Simulation summary

orthorhombic MnZnO2 (space group No. 33), partner: Pt(111)
functional: a learned potential, on a structure that it relaxed and DFT didn't
work of adhesion to Pt(111) by a learned potential, on a structure that it relaxed and DFT didn't: 1.57 J/m²

monoclinic Pt6Si5 (001) on a cubic NaBr (100) substrate
functional: r2SCAN+rVV10 with HSE06 band edges
remark: this method failed a lab check: a barrier's change between two metals on one substrate
electron barrier: 2.35 eV
hole barrier: 2.98 eV